| formula | space group | method | avg. distance from Zr to its 4 NNs [Å] |
|---|---|---|---|
| zirconium orthosilicate | C2 | PBEsol | 1.946 |